DFT results

* PdTeI (P4$_{2}$/mmc), r2SCAN structure: r2SCAN + Boltzmann transport with a constant mean free path (remark: this method missed its lab check; without dispersion, so weakly bound layers or chains may lie too far apart; so anisotropic that a polycrystal's value can lie far from the mean) weak-field ordinary Hall coefficient at 295 K with the magnetic field along the a axis -4.85 ×10⁻¹⁰ m³/C, 295 K low-field ordinary Hall coefficient (B along c, electrons negative, holes positive) -168 ×10⁻¹⁰ m³/C, direction-averaged initial slope dρ_H/dB of the ordinary Hall resistivity at 295 K (negative if electron-like) -59.1 ×10⁻¹⁰ m³/C
* pristine Rh(111), reacted WCl6 (split into Cl5W (on Rh) and Cl (on Rh)), coverage 1.01 per nm²: r2SCAN on r2SCAN+rVV10 geometries (remark: other products may be lower) work function after adsorption 5.58 eV
* gas-phase dissociative ionization e⁻ + PdCp(allyl) → Pd(allyl) + Cp⁺ + 2 e⁻: B2GP-PLYP-D3(BJ)//ωB97X-D3(BJ) (remark: not checked against measurements) E$_{th}$ (thermochemical, 0 K) 11.65 eV
* α-alumina, Co at an interstitial site, net spin 2 μB at charge +3 and 3 μB at charge +2, in a metastable form at charge +3: r2SCAN (remark: a lower electronic state was found; such values missed their lab check) PL FWHM (0 K, electron capture, initial charge +3) 0.81 eV
* HfBr$_{4}$ on hydroxylated α-cristobalite SiO$_{2}$(101) with 4.9 Q3 silanols per nm², coverage 0.61 per nm², intact: r2SCAN+rVV10 net charge of the adsorbed species by Bader partitioning 0.03 e, VL shift upon adsorption 0.67 eV
* the gas-phase ion-pair formation e⁻ + GeMeEt → GeMe⁺ + C2H5⁻ + e⁻: CCSD(T)//ωB97X-D3(BJ) (remark: not checked against measurements) E$_{th}$ (thermochemical, 0 K) 9.83 eV
* (111)-oriented CoSi$_{2}$ with a bare surface ending in the atomic planes Si, Co, Si, surface Co atom (bonded to 7 Si, and to Al of the adsorbate; 0.6 Å below the adsorbate-free surface's top heavy atom) beside intact adsorbed AlMe2(OiPr), coverage 0.91 per nm²: r2SCAN ΔSCF on r2SCAN+rVV10 geometries (remark: its lab check passed, but had no case like this; its calibration, in a metal, may not carry over; at best metastable, as a reacted form is lower) Co 2p3/2 XPS peak position on a Fermi-referenced binding-energy scale calibrated with one measured line 778.52 eV
* amorphous In-Ga-Zn oxide (In:Ga:Zn = 1:4:1), O atom (bonded to 1 In and 3 Ga at 1.94 to 2.28 Å), defect-free, quenched sample 2: HSE06 on r2SCAN geometries (remark: such values missed their lab check; a learned potential made the glass) ¹⁷O C_Q 1.62 MHz
* dissociative ionization of gaseous SF$_{5}$ into SF$_{4}$ + F⁺ + 2 e⁻ by electron impact: PBE0-D3(BJ)//ωB97X-D3(BJ) (remark: not checked against measurements) E$_{th}$ (thermochemical, 0 K) 19.20 eV
* bare W(110) surface, reaction MoO2Cl2 → MoO2Cl* + Cl* at a full inhibitor layer of acetic acid (bound by AcOH → C2H3O2* + ½ H2; 7.4 per nm²), 1.48 nm² cell, gas at 10 Pa: transition-state theory on optB88-vdW//r2SCAN+rVV10 (remark: not checked against measurements; from a constrained structure, not a true saddle; the adsorbed precursor is ionized, so this holds only at about one per cell; the inhibitors move aside, over an unknown barrier; the product can fall back, so it assumes a further step that takes 1 s; with estimated vibrations) common logarithm of the net per-site reaction rate in s⁻¹ at 250 °C, competition from other reactions ignored -19.1, common logarithm of the net per-site reaction rate in s⁻¹ at 400 °C, competition from other reactions ignored -18.0, common logarithm of the net per-site reaction rate in s⁻¹ at 550 °C, competition from other reactions ignored -17.3
* gallium zinc oxide (amorphous, 1 Ga per 1 Zn), Ga atom (bonded to 4 O; 3.06 Å from the defect) at an O vacancy (charge +2; the missing O was bonded to 2 Ga and 2 Zn; nearest metals Ga at 2.5 Å, Zn at 2.6 Å, Zn at 3.0 Å, Ga at 3.1 Å and Zn at 3.1 Å): HSE06 on r2SCAN geometries (remark: such values missed their lab check; a learned potential made the glass) ⁷¹Ga QCC (C_Q) -25.2 MHz
* monoclinic β-Ga$_{2}$O$_{3}$ (C2/m) with 8.33% of the Ga atoms replaced by Hf (3.2×10²¹ cm⁻³), periodic array of neutral dopants, site beside 6 O, at the undoped r2SCAN lattice, no spin-orbit coupling: TASK on r2SCAN geometries (remark: not checked against measurements) penetration of the Fermi level into the rigid conduction band of the undoped host filled with as many electrons 1.813 eV, DOS at the Fermi level in the rigid-band approximation (undoped host, same electron density) 3.6e+21 per eV per cm³
* pseudomorphic nickel on osmium (0001), 2 monolayers: r2SCAN+rVV10 work function 4.38 eV, nearest-neighbor distance from the first layer to substrate Os 2.56 angstrom, net Bader charge per atom of the first layer 0.09 e, magnitude of the topmost atomic layer's Hirshfeld magnetic moment per atom (spin only) 0.91 μB, first moment of the top layer's d-projected DOS relative to E$_{F}$ -1.64 eV
* a-In–Ga–Zn–O with cation ratio In:Ga:Zn = 2:1:1, O atom (bonded to 3 In; 3.40 Å from the defect) at interstitial H (charge -1; as a hydroxyl; nearest metals Ga at 2.5 Å, Ga at 2.6 Å, In at 2.7 Å, In at 2.7 Å and In at 2.8 Å): r2SCAN (remark: such values missed their lab check; a learned potential made the glass; metals trap two of the electrons, and in HSE06 such forms are almost never as stable as charge +1; includes a lasting rearrangement of the glass; the sign means little, as η is near 1) ¹⁷O C_Q -3.16 MHz, EFG tensor asymmetry 0.93
* amorphous Ga-Zn oxide (Ga:Zn = 1:2), Zn atom (bonded to 4 O; 3.97 Å from the defect) at interstitial H (charge -1; as H on metal; nearest metals Zn at 1.7 Å, Zn at 1.7 Å, Zn at 2.8 Å, Ga at 2.8 Å and Zn at 3.1 Å): LAK on r2SCAN geometries (remark: such values missed their lab check; a learned potential made the glass; usually not the lowest form at this charge) C_Q (e²qQ/h) of ⁶⁷Zn -22.5 MHz
* Co at the coincidence boundary between Cu (001) and TiN (001), one solute atom per 0.83 nm², matched at 13:9 surface cells, rotated by 33.7°, TiN strained by 1.5% and 1.5%: PBEsol (remark: not checked against measurements; an idealized interface, with no sites tried inside the TiN) E$_{seg}$,min (from a bulk Cu substitutional site, negative if bound) -0.59 eV
* gas-phase reaction SiHMe3 + HF → SiMe3F + H2: CCSD(T)//PBE0-D3(BJ) (remark: not checked against measurements; the barrier from the reactants' complex may be much higher) single-step enthalpy barrier at 298 K from separated reactants 126.0 kJ mol⁻¹
* (21$\bar{3}$4) twin boundary of WC-structured MoP: RPBE (remark: not checked against measurements) work of separation into two free surfaces 2.30 J/m^2
* second TS in the Si-O bond-breaking reaction of the SiO$_{2}$ model cluster Si(OSiH$_{3}$)F$_{2}$-OSiH$_{3}$ with H$_{2}$PO$_{4}$⁻(aq), 3 further explicit waters, etchant at 1 mol/L, associative path; at this point: Si-O forms: B3LYP-D4/C-PCM Si-O bond distance (bond to the leaving group) 1.705 angstrom, imaginary frequency magnitude 69 cm-1, Si-O distance (forming bond) 2.846 angstrom, angle θ between the incipient bond and the bond to the leaving group (LG) 78 °
* an O vacancy in amorphous In-Ga-Zn oxide (In:Ga:Zn = 2:1:2), 161-atom sample no. 6, Fermi level at the conduction band minimum, against ½O2: DD-PBE0 (remark: a learned potential made the glass; not checked against measurements; the highest saddle's energy is only estimated; corrected for the glass's own relaxation) E$_{form}$,min + E$_{mig}$ (long-range), charge +2 4.04 eV
* reactant complex (RC) for Al(CH$_{3}$)$_{3}$ + CH$_{3}$CH(CH$_{3}$)OH → Al(CH$_{3}$CH(CH$_{3}$)O)(CH$_{3}$)$_{2}$ + CH$_{4}$ (protolysis, gas phase), singlet: ωB97X-D3(BJ) H-C bond distance (bond that forms during the reaction) 2.94 angstrom, Mayer bond order of the H–C bond formed in the reaction 0.00
* heavily La-doped In$_{2}$O$_{3}$ (Ia-3) with 3.12% substitution on the In sublattice (9.5×10²⁰ cm⁻³), periodic array of neutral dopants, site beside 6 O, at the undoped r2SCAN lattice, site symmetry 2, no spin-orbit coupling: TASK on r2SCAN geometries (remark: not checked against measurements; another form is close in energy, and other methods may prefer it) electron–dopant scattering potential (rms matrix element × cell volume) for states 0.62 Å⁻¹ apart and 1.21 eV from the band edge 63 eV Å³
* wurtzite AlN (P63mc), Hg on Al's site, net spin 2 μB at charge +1 and 1 μB at charge 0: HSE06 generalized coordinate change ΔQ, charge states +1/0 2.05 amu^½ Å, largest shift in atomic position between the relaxed +1 and 0 charge states 0.13 angstrom
* Cu-Al compound Cu$_{3}$Al (Pmmn), exchange of a host Al atom with a neighboring Al vacancy, 4.19 Å jump with fractional vector -1, 0, 0, with the a axis shorter than b: RPBE (remark: not checked against measurements) activation barrier for the jump 3.52 eV
* yttrium rhodium germanide YRh$_{2}$Ge$_{2}$ (I4/mmm), r2SCAN structure: PBEsol (ρ₀λ)_a, constant mean free path 19.7 ×10⁻¹⁶ Ω m², product of bulk resistivity and electron mean free path for current along c, with constant mean free path 11.3 ×10⁻¹⁶ Ω m², resistivity-mean free path product ρλ in the constant-λ approximation (from the orientationally averaged conductivity) 15.8 ×10⁻¹⁶ Ω m²
* CH$_{3}$/Ru(0001) with 1.9 EtCp nm⁻² preadsorbed, 1.59 nm² cell: rev-vdW-DF2 (remark: this method missed its lab check on clean surfaces) adsorption energy E$_{ads}$ (negative = bound) -2.24 eV
* isolated neutral Si–V diatomic system, lowest electronic state found, positive if the V end is positive: scalar-relativistic r2SCAN dipole moment at R = 1 Å 2.87 D, dipole moment at R = 1.1 Å 3.14 D, dipole moment at R = 1.2 Å 3.22 D, dipole moment at R = 1.3 Å 1.23 D, dipole moment at R = 1.4 Å 0.36 D, dipole moment at R = 1.5 Å 0.98 D
* 2-atom Ru nanocluster on a single-layer 1T-PtSe$_{2}$ nanosheet, lowest heaped or upright form: r2SCAN+rVV10 smallest Ru-Ru separation within the cluster 2.21 angstrom, nearest-neighbour distance to surface Se 2.40 angstrom, total Bader charge of the cluster 0.34 e, m$_{s}$ of the cluster (Hirshfeld, net) 3.3 μB, cluster–support adhesion energy, E$_{adh}$ (gas-phase cluster fixed in the adsorbed geometry as reference, positive for binding) 2.81 eV
* magnesium oxide (MgO) (Fm$\bar{3}$m), (110) facet, 16.3 Å slab, relaxed in the 1×1 cell, cut between atomic planes 1.48 Å apart, with Mg and O outermost on both sides, for the O atom 1.42 Å below the outermost atom: r2SCAN outward displacement from the ideal bulk position 0.02 angstrom, in-plane displacement from the bulk position 0.00 angstrom, QTAIM atomic charge -1.68 e, minimum O-Mg distance 1.995 angstrom
* hydroxylated (010) face of beta-Ga$_{2}$O$_{3}$, originally bearing 5.8 terminal and 5.8 bridging OH per square nanometer, of which 5.8 per square nanometer are replaced by chlorine, reaction OH(surface) + 1/2 Cl2(g) → Cl(surface) + 1/2 O2(g) + 1/2 H2(g), 1.37 nm² cell: HSE06//r2SCAN+rVV10 (remark: not checked against measurements) mean energy of reaction for building up this coverage from zero 1.29 eV
* Si dangling bond bonded to two Si atoms and one Ge atom near the SiO$_{2}$/strained Si$_{0.5}$Ge$_{0.5}$(001) interface, Si$_{0.5}$Ge$_{0.5}$ at the in-plane lattice constant of Si, 0.8 Å into the Si0.5Ge0.5 from interface 2, total charge 0, reaction: Si• + H2 → Si-H + H: RPBE (remark: one path at one site in one model; the released atom ends up bonded, not free; the same calculation in HSE06 missed its lab check) initial-state energy, E$_{IS}$, with the lone neutral dangling bond and H$_{2}$ in the gas phase as the energy zero 0.57 eV, TS energy referenced to the separated reactants, neutral dangling bond and gas-phase H$_{2}$ 1.59 eV, reaction energy for infinitely separated reactants and products 1.40 eV
* surface-bound Mo(HI)N on (001)-oriented, Mo/N-terminated beta-phase Mo$_{2}$N: optB88-vdW//rev-vdW-DF2 (remark: the same calculation in rev-vdW-DF2 missed its lab check) formation energy (reference phases: Mo(s), HI(g), NH$_{3}$(g), H$_{2}$(g)) 0.16 eV